Calculated properties

crystal  symmetry  system  functional  remark  result
Heusler TiNi2Ga  Fm-3m  -  DFT (PBEsol)  -  elastic modulus C44 102.9 GPa; VRH Poisson's ratio 0.357; longitudinal wave speed cL in a polycrystal 5.754 km/s; vt (polycrystal) 2.712 km/s; θD from elastic constants 394.0 K
Nb₂MoNi  Fm3̄m  constrained to the Nb₂MoRu lattice  hybrid DFT (HSE06)  doubtful: the cells may be in different spin or electronic states, so their differences needn't come from the stated change  electronic density of states near the Fermi level (within about 0.2 eV) 0.352 states/eV per atom; isotropic shear modulus μ (Hill approximation) 66.24 GPa; Young's modulus (Voigt–Reuss–Hill average) 178.0 GPa; elastic modulus C11 274.2 GPa; elastic modulus C12 147.1 GPa; elastic modulus C44 68.08 GPa